crystal & symmetry & system & functional & V/N [Å^3/atom] \\
\hline
cubic W-Mo-Cr compound WMo2Cr & No. 216 & biaxial ε∥ = -1.5%, (001) plane & DFT-PBEsol & 14 \\